Calculated properties

β-silicon nitride (P63/m), missing nitrogen atom complexed with a phosphorus dopant on a silicon site, charge -1, spin 1/2, on the N site with 3 Si at a mean 1.74 Å, about C1 symmetry, nucleus: P with 3 N at 1.74 to 1.78 Å, part of the defect and with the most spin by PBEsol on HSE06 geometries (remark: this charge is never the stable one) => site spin magnetisation (Voronoi-cell integration) 0.215 electrons